Calculated properties

- Ti2CN (P4/mmm): r2SCAN crystal density 5.17 g/cm3, signed distance to the hull of all other phases (positive above) 6 meV atom⁻¹, atomization energy per atom 6.94 eV per atom, electronic density of states at the Fermi level N(EF) 0.31 per eV per atom
- hexagonal Ni3Zr7 (P6_3mc): r2SCAN crystal density 6.91 g/cm3, signed distance to the hull of all other phases (positive above) 12 meV atom⁻¹, atomization energy per atom 5.64 eV per atom, electronic density of states at the Fermi level N(EF) 1.06 per eV per atom
- orthorhombic Mn3Mo3B8 (Pmm2): r2SCAN crystal density 7.00 g/cm3, signed distance to the hull of all other phases (positive above) 98 meV atom⁻¹, atomization energy per atom 5.81 eV per atom, electronic density of states at the Fermi level N(EF) 0.39 per eV per atom
- monoclinic GaCdCuS3 (Cm): r2SCAN crystal density 4.58 g/cm3, signed distance to the hull of all other phases (positive above) 28 meV atom⁻¹, atomization energy per atom 3.49 eV per atom
- monoclinic Cr5Te8: r2SCAN crystal density 6.32 g/cm3, signed distance to the hull of all other phases (positive above) -2 meV atom⁻¹, atomization energy per atom 3.18 eV per atom, electronic density of states at the Fermi level N(EF) 0.30 per eV per atom
- orpiment (arsenic trisulfide) (P2_1/c): r2SCAN+rVV10 crystal density 3.46 g/cm3, signed distance to the hull of all other phases (positive above) -27 meV atom⁻¹, atomization energy per atom 3.24 eV per atom [measured: density = 3.43 g/cm³ (orpiment, 298 K); As2S3 (phase not stated): cohesive energy = 3.32 eV per atom (heats of formation)]
- monoclinic Y6Sb5Te (C2/m): r2SCAN crystal density 5.89 g/cm3, signed distance to the hull of all other phases (positive above) -5 meV atom⁻¹, atomization energy per atom 4.77 eV per atom, electronic density of states at the Fermi level N(EF) 0.20 per eV per atom
- CaGeTe2 (Pm): r2SCAN crystal density 4.89 g/cm3, signed distance to the hull of all other phases (positive above) 46 meV atom⁻¹, atomization energy per atom 3.58 eV per atom
- hexagonal CuNiSr2 (P6_3/mmc): rev-vdW-DF2 crystal density 4.15 g/cm3, signed distance to the hull of all other phases (positive above) 15 meV atom⁻¹, electronic density of states at the Fermi level N(EF) 0.82 per eV per atom
- monoclinic SbAsSe3 (P2_1/c): r2SCAN+rVV10 crystal density 5.23 g/cm3, signed distance to the hull of all other phases (positive above) 19 meV atom⁻¹, atomization energy per atom 2.99 eV per atom
- tetragonal Pd8Mo (I4/mmm): r2SCAN crystal density 11.76 g/cm3, signed distance to the hull of all other phases (positive above) -43 meV atom⁻¹, atomization energy per atom 4.36 eV per atom, electronic density of states at the Fermi level N(EF) 0.80 per eV per atom
- orthorhombic CuGePSe (Pca2_1): r2SCAN crystal density 5.04 g/cm3, signed distance to the hull of all other phases (positive above) 4 meV atom⁻¹, atomization energy per atom 3.64 eV per atom
- orthorhombic CuEr2KSe4 (Cmcm): r2SCAN crystal density 6.25 g/cm3, signed distance to the hull of all other phases (positive above) -11 meV atom⁻¹
- monoclinic NiAg2O2 (C2/m): r2SCAN crystal density 8.53 g/cm3, signed distance to the hull of all other phases (positive above) 34 meV atom⁻¹, atomization energy per atom 3.82 eV per atom, electronic density of states at the Fermi level N(EF) 0.32 per eV per atom
- TlSr2YCu2O7 (P4/mmm): r2SCAN crystal density 6.82 g/cm3, signed distance to the hull of all other phases (positive above) -4 meV atom⁻¹, atomization energy per atom 4.99 eV per atom
- CaLaFeSnO6 (Pc): r2SCAN+rVV10 crystal density 6.07 g/cm3, signed distance to the hull of all other phases (positive above) 38 meV atom⁻¹, atomization energy per atom 5.87 eV per atom